DFT results

Formula, Space group, System, Theory, Remark, Result
hafnon (hafnium(IV) silicate), -, "boron replacing silicon adjacent to phosphorus replacing silicon, in its lowest form at each charge", HSE, the supercell may bias an open shell's anisotropy; not checked against measurements, "ε(+1/0) − E_VBM at ΔV/V = -1.5% (hydrostatic) 0.916 eV; ε(+1/0) − E_VBM at ΔV/V = +1.5% (hydrostatic) 0.971 eV; Fermi level above E_V at which the stable charge state changes between +1 and 0, with -2% biaxial strain in the (001) plane 0.855 eV; Fermi level above E_V at which the stable charge state changes between +1 and 0, with +2% biaxial strain in the (001) plane 1.017 eV; Fermi level above E_V at which the stable charge state changes between +1 and 0, for the lowest-energy defect orientation at -1% strain under uniaxial stress along [100] 0.954 eV; Fermi level above E_V at which the stable charge state changes between +1 and 0, for the lowest-energy defect orientation at +1% strain under uniaxial stress along [100] 0.994 eV"
wurtzite BeO, P63mc, "B on Be's site next to interstitial H, in its lowest form at each charge", HSE, not checked against measurements, "ε(0/-2) − E_VBM at ΔV/V = -1.5% (hydrostatic) 7.754 eV; ε(0/-2) − E_VBM at ΔV/V = +1.5% (hydrostatic) 7.507 eV; Fermi level above E_V at which the stable charge state changes between 0 and -2, with -2% biaxial strain in the (001) plane 7.908 eV; Fermi level above E_V at which the stable charge state changes between 0 and -2, with +2% biaxial strain in the (001) plane 7.204 eV; Fermi level above E_V at which the stable charge state changes between 0 and -2, for the lowest-energy defect orientation at -1% strain under uniaxial stress along [100] 7.684 eV; Fermi level above E_V at which the stable charge state changes between 0 and -2, for the lowest-energy defect orientation at +1% strain under uniaxial stress along [100] 7.536 eV"
β-gallium sesquioxide, -, "calcium replacing gallium adjacent to magnesium replacing gallium, in its lowest form at each charge", HSE, the pair may not be bound; the supercell may bias an open shell's anisotropy; not checked against measurements, "ε(-1/-2) − E_VBM at ΔV/V = -1.5% (hydrostatic) 1.147 eV; ε(-1/-2) − E_VBM at ΔV/V = +1.5% (hydrostatic) 1.158 eV; Fermi level above E_V at which the stable charge state changes between -1 and -2, with -2% biaxial strain in the (001) plane 1.158 eV; CTL (-1/-2) referenced to the valence band edge at -1% strain, uniaxial loading along [100] 1.154 eV; CTL (-1/-2) referenced to the valence band edge at +1% strain, uniaxial loading along [100] 1.148 eV"
cubic MgO (magnesium monoxide), Fm3̄m, "scandium replacing magnesium adjacent to a magnesium-site vacancy, in its lowest form at each charge", HSE, the supercell may bias an open shell's anisotropy; not checked against measurements, "ε(0/-1) − E_VBM at ΔV/V = -1.5% (hydrostatic) 0.747 eV; ε(0/-1) − E_VBM at ΔV/V = +1.5% (hydrostatic) 0.729 eV; E_v-referenced 0/-1 charge-state transition energy at -2% biaxial strain in the (001) plane, most favourable orientation 0.718 eV; E_v-referenced 0/-1 charge-state transition energy at +2% biaxial strain in the (001) plane, most favourable orientation 0.721 eV; Fermi level above E_V at which the stable charge state changes between 0 and -1, for the lowest-energy defect orientation at -1% strain under uniaxial stress along [110] 0.711 eV; Fermi level above E_V at which the stable charge state changes between 0 and -1, for the lowest-energy defect orientation at +1% strain under uniaxial stress along [110] 0.698 eV"
α-aluminum(III) oxide, R3̄c, "magnesium replacing aluminum adjacent to zinc replacing aluminum, in its lowest form at each charge", HSE, the supercell may bias an open shell's anisotropy; its two charges lie on unlike sites or axes; not checked against measurements, "ε(+1/0) − E_VBM at ΔV/V = -1.5% (hydrostatic) 0.372 eV; ε(+1/0) − E_VBM at ΔV/V = +1.5% (hydrostatic) 0.431 eV; Fermi level above E_V at which the stable charge state changes between +1 and 0, with -2% biaxial strain in the (001) plane 0.232 eV; Fermi level above E_V at which the stable charge state changes between +1 and 0, with +2% biaxial strain in the (001) plane 0.388 eV; Fermi level above E_V at which the stable charge state changes between +1 and 0, for the lowest-energy defect orientation at -1% strain under uniaxial stress along [100] 0.355 eV; Fermi level above E_V at which the stable charge state changes between +1 and 0, for the lowest-energy defect orientation at +1% strain under uniaxial stress along [100] 0.397 eV"
m-hafnium(IV) oxide, -, "scandium replacing hafnium adjacent to an interstitial lithium atom, in its lowest form at each charge", HSE, the supercell may bias an open shell's anisotropy; not checked against measurements, "ε(+1/0) − E_VBM at ΔV/V = -1.5% (hydrostatic) 0.342 eV; ε(+1/0) − E_VBM at ΔV/V = +1.5% (hydrostatic) 0.343 eV; Fermi level above E_V at which the stable charge state changes between +1 and 0, with -2% biaxial strain in the (001) plane 0.377 eV; Fermi level above E_V at which the stable charge state changes between +1 and 0, with +2% biaxial strain in the (001) plane 0.328 eV; CTL (+1/0) referenced to the valence band edge at -1% strain, uniaxial loading along [100] 0.358 eV; CTL (+1/0) referenced to the valence band edge at +1% strain, uniaxial loading along [100] 0.308 eV"
cubic yttrium sesquioxide, -, "antimony replacing yttrium, in its lowest form at each charge", HSE, not checked against measurements, "ε(+2/0) − E_VBM at ΔV/V = -1.5% (hydrostatic) 3.256 eV; ε(+2/0) − E_VBM at ΔV/V = +1.5% (hydrostatic) 3.100 eV; E_v-referenced +2/0 charge-state transition energy at -2% biaxial strain in the (001) plane, most favourable orientation 3.244 eV; E_v-referenced +2/0 charge-state transition energy at +2% biaxial strain in the (001) plane, most favourable orientation 3.011 eV; Fermi level above E_V at which the stable charge state changes between +2 and 0, for the lowest-energy defect orientation at -1% strain under uniaxial stress along [110] 3.198 eV; Fermi level above E_V at which the stable charge state changes between +2 and 0, for the lowest-energy defect orientation at +1% strain under uniaxial stress along [110] 3.152 eV"
diamond-cubic germanium, -, "substitutional technetium impurity, in its lowest form at each charge", HSE, -, "ε(0/-1) − E_VBM at ΔV/V = -1.5% (hydrostatic) 0.102 eV; ε(0/-1) − E_VBM at ΔV/V = +1.5% (hydrostatic) 0.112 eV; E_v-referenced 0/-1 charge-state transition energy at -2% biaxial strain in the (001) plane, most favourable orientation 0.026 eV; Fermi level above E_V at which the stable charge state changes between 0 and -1, for the lowest-energy defect orientation at -1% strain under uniaxial stress along [110] 0.043 eV; Fermi level above E_V at which the stable charge state changes between 0 and -1, for the lowest-energy defect orientation at +1% strain under uniaxial stress along [110] 0.069 eV"
4H-carborundum, -, "beryllium replacing silicon adjacent to beryllium replacing silicon, in its lowest form at each charge", HSE, the pair may not be bound; not checked against measurements, "ε(-1/-2) − E_VBM at ΔV/V = -1.5% (hydrostatic) 0.869 eV; ε(-1/-2) − E_VBM at ΔV/V = +1.5% (hydrostatic) 0.886 eV; Fermi level above E_V at which the stable charge state changes between -1 and -2, with -2% biaxial strain in the (001) plane 0.822 eV; Fermi level above E_V at which the stable charge state changes between -1 and -2, with +2% biaxial strain in the (001) plane 0.843 eV; Fermi level above E_V at which the stable charge state changes between -1 and -2, for the lowest-energy defect orientation at -1% strain under uniaxial stress along [100] 0.767 eV; Fermi level above E_V at which the stable charge state changes between -1 and -2, for the lowest-energy defect orientation at +1% strain under uniaxial stress along [100] 0.824 eV"
rhombohedral lanthanum aluminium oxide, -, "magnesium replacing aluminum adjacent to strontium replacing lanthanum, in its lowest form at each charge", HSE, "rough, as the host's stress is far from linear; the pair may not be bound; not checked against measurements", "ε(0/-2) − E_VBM at ΔV/V = -1.5% (hydrostatic) 0.498 eV; ε(0/-2) − E_VBM at ΔV/V = +1.5% (hydrostatic) 0.576 eV; Fermi level above E_V at which the stable charge state changes between 0 and -2, with +2% biaxial strain in the (001) plane 0.605 eV; Fermi level above E_V at which the stable charge state changes between 0 and -2, for the lowest-energy defect orientation at -1% strain under uniaxial stress along [100] 0.443 eV; Fermi level above E_V at which the stable charge state changes between 0 and -2, for the lowest-energy defect orientation at +1% strain under uniaxial stress along [100] 0.510 eV"
monoclinic zirconium(IV) oxide, -, "carbon replacing oxygen adjacent to yttrium replacing zirconium, in its lowest form at each charge", HSE, the supercell may bias an open shell's anisotropy; not checked against measurements, "ε(+3/+2) − E_VBM at ΔV/V = -1.5% (hydrostatic) 2.831 eV; Fermi level above E_V at which the stable charge state changes between +3 and +2, with -2% biaxial strain in the (001) plane 3.264 eV; Fermi level above E_V at which the stable charge state changes between +3 and +2, with +2% biaxial strain in the (001) plane 2.931 eV; CTL (+3/+2) referenced to the valence band edge at -1% strain, uniaxial loading along [100] 2.970 eV; CTL (+3/+2) referenced to the valence band edge at +1% strain, uniaxial loading along [100] 3.077 eV"
zinc-blende AlAs, F-43m, "Si on Al's site next to a vacancy of Al, in its lowest form at each charge", HSE, not checked against measurements, "ε(-1/-2) − E_VBM at ΔV/V = -1.5% (hydrostatic) 1.097 eV; ε(-1/-2) − E_VBM at ΔV/V = +1.5% (hydrostatic) 1.114 eV; E_v-referenced -1/-2 charge-state transition energy at +2% biaxial strain in the (001) plane, most favourable orientation 0.999 eV; Fermi level above E_V at which the stable charge state changes between -1 and -2, for the lowest-energy defect orientation at -1% strain under uniaxial stress along [110] 1.068 eV; Fermi level above E_V at which the stable charge state changes between -1 and -2, for the lowest-energy defect orientation at +1% strain under uniaxial stress along [110] 1.094 eV"
zincblende gallium monoarsenide, F4̄3m, "tungsten replacing gallium, in its lowest form at each charge", HSE, the spin is unsure, "ε(0/-1) − E_VBM at ΔV/V = -1.5% (hydrostatic) 1.329 eV; E_v-referenced 0/-1 charge-state transition energy at -2% biaxial strain in the (001) plane, most favourable orientation 1.275 eV"
sphalerite-type cadmium(II) telluride, -, "cadmium-site vacancy adjacent to a tellurium-site vacancy, in its lowest form at each charge", HSE, not checked against measurements, "ε(+2/0) − E_VBM at ΔV/V = -1.5% (hydrostatic) 0.056 eV; ε(+2/0) − E_VBM at ΔV/V = +1.5% (hydrostatic) 0.173 eV; E_v-referenced +2/0 charge-state transition energy at -2% biaxial strain in the (001) plane, most favourable orientation 0.063 eV; E_v-referenced +2/0 charge-state transition energy at +2% biaxial strain in the (001) plane, most favourable orientation 0.105 eV; Fermi level above E_V at which the stable charge state changes between +2 and 0, for the lowest-energy defect orientation at -1% strain under uniaxial stress along [110] 0.080 eV; Fermi level above E_V at which the stable charge state changes between +2 and 0, for the lowest-energy defect orientation at +1% strain under uniaxial stress along [110] 0.113 eV"
CuAu-I ordered In₀.₅Ga₀.₅As, P4̄m2, "chromium replacing gallium, an ordered alloy, in its lowest form at each charge", HSE, not checked against measurements, "ε(0/-1) − E_VBM at ΔV/V = -1.5% (hydrostatic) 0.381 eV; ε(0/-1) − E_VBM at ΔV/V = +1.5% (hydrostatic) 0.352 eV; Fermi level above E_V at which the stable charge state changes between 0 and -1, with -2% biaxial strain in the (001) plane 0.371 eV; Fermi level above E_V at which the stable charge state changes between 0 and -1, with +2% biaxial strain in the (001) plane 0.320 eV; defect level E(0/-1) − E_v in the most stable orientation, uniaxially stressed to -1% strain along [100] in the tetragonal setting 0.362 eV; defect level E(0/-1) − E_v in the most stable orientation, uniaxially stressed to +1% strain along [100] in the tetragonal setting 0.359 eV"
wurtzite GaN, P63mc, "F on N's site next to Mg on Ga's site, in its lowest form at each charge", HSE, not checked against measurements, "ε(+1/-1) − E_VBM at ΔV/V = -1.5% (hydrostatic) 3.067 eV; ε(+1/-1) − E_VBM at ΔV/V = +1.5% (hydrostatic) 3.064 eV; Fermi level above E_V at which the stable charge state changes between +1 and -1, with -2% biaxial strain in the (001) plane 2.902 eV; Fermi level above E_V at which the stable charge state changes between +1 and -1, for the lowest-energy defect orientation at -1% strain under uniaxial stress along [100] 2.974 eV; Fermi level above E_V at which the stable charge state changes between +1 and -1, for the lowest-energy defect orientation at +1% strain under uniaxial stress along [100] 3.038 eV"
C-type scandium sesquioxide, -, "aluminum replacing scandium adjacent to zirconium replacing scandium, in its lowest form at each charge", HSE, the supercell may bias an open shell's anisotropy; not checked against measurements, "ε(0/-1) − E_VBM at ΔV/V = -1.5% (hydrostatic) 5.202 eV; ε(0/-1) − E_VBM at ΔV/V = +1.5% (hydrostatic) 5.104 eV; E_v-referenced 0/-1 charge-state transition energy at -2% biaxial strain in the (001) plane, most favourable orientation 5.157 eV; E_v-referenced 0/-1 charge-state transition energy at +2% biaxial strain in the (001) plane, most favourable orientation 4.992 eV; Fermi level above E_V at which the stable charge state changes between 0 and -1, for the lowest-energy defect orientation at -1% strain under uniaxial stress along [110] 5.142 eV; Fermi level above E_V at which the stable charge state changes between 0 and -1, for the lowest-energy defect orientation at +1% strain under uniaxial stress along [110] 5.106 eV"
ZB indium monophosphide, -, "tin replacing indium adjacent to an indium-site vacancy, in its lowest form at each charge", HSE, -, "ε(-1/-2) − E_VBM at ΔV/V = -1.5% (hydrostatic) 0.677 eV; ε(-1/-2) − E_VBM at ΔV/V = +1.5% (hydrostatic) 0.750 eV; E_v-referenced -1/-2 charge-state transition energy at -2% biaxial strain in the (001) plane, most favourable orientation 0.622 eV; E_v-referenced -1/-2 charge-state transition energy at +2% biaxial strain in the (001) plane, most favourable orientation 0.652 eV; Fermi level above E_V at which the stable charge state changes between -1 and -2, for the lowest-energy defect orientation at -1% strain under uniaxial stress along [110] 0.670 eV; Fermi level above E_V at which the stable charge state changes between -1 and -2, for the lowest-energy defect orientation at +1% strain under uniaxial stress along [110] 0.696 eV"
beta-trisilicon tetranitride, P6₃/m, "iron replacing silicon, in its lowest form at each charge", HSE, the supercell may bias an open shell's anisotropy; not checked against measurements, "ε(-1/-2) − E_VBM at ΔV/V = -1.5% (hydrostatic) 3.774 eV; ε(-1/-2) − E_VBM at ΔV/V = +1.5% (hydrostatic) 3.643 eV; Fermi level above E_V at which the stable charge state changes between -1 and -2, with -2% biaxial strain in the (001) plane 3.787 eV; Fermi level above E_V at which the stable charge state changes between -1 and -2, with +2% biaxial strain in the (001) plane 3.583 eV; Fermi level above E_V at which the stable charge state changes between -1 and -2, for the lowest-energy defect orientation at -1% strain under uniaxial stress along [100] 3.713 eV; Fermi level above E_V at which the stable charge state changes between -1 and -2, for the lowest-energy defect orientation at +1% strain under uniaxial stress along [100] 3.682 eV"
ordered Hf₀.₅Zr₀.₅O₂, Pc, "nitrogen replacing oxygen adjacent to yttrium replacing zirconium, an ordered alloy, in its lowest form at each charge", HSE, the supercell may bias an open shell's anisotropy; not checked against measurements, "ε(+1/0) − E_VBM at ΔV/V = -1.5% (hydrostatic) 1.988 eV; ε(+1/0) − E_VBM at ΔV/V = +1.5% (hydrostatic) 2.043 eV; Fermi level above E_V at which the stable charge state changes between +1 and 0, with -2% biaxial strain in the (001) plane 1.893 eV; Fermi level above E_V at which the stable charge state changes between +1 and 0, with +2% biaxial strain in the (001) plane 2.120 eV; CTL (+1/0) referenced to the valence band edge at -1% strain, uniaxial loading along [100] 1.958 eV; CTL (+1/0) referenced to the valence band edge at +1% strain, uniaxial loading along [100] 2.064 eV"
wurtzite aluminium nitride, -, "beryllium replacing aluminum adjacent to calcium replacing aluminum, in its lowest form at each charge", HSE, the pair may not be bound; its two charges lie on unlike sites or axes; not checked against measurements, "ε(-1/-2) − E_VBM at ΔV/V = -1.5% (hydrostatic) 2.079 eV; ε(-1/-2) − E_VBM at ΔV/V = +1.5% (hydrostatic) 2.023 eV; Fermi level above E_V at which the stable charge state changes between -1 and -2, with -2% biaxial strain in the (001) plane 2.333 eV; Fermi level above E_V at which the stable charge state changes between -1 and -2, with +2% biaxial strain in the (001) plane 1.742 eV; Fermi level above E_V at which the stable charge state changes between -1 and -2, for the lowest-energy defect orientation at -1% strain under uniaxial stress along [100] 2.121 eV; Fermi level above E_V at which the stable charge state changes between -1 and -2, for the lowest-energy defect orientation at +1% strain under uniaxial stress along [100] 2.011 eV"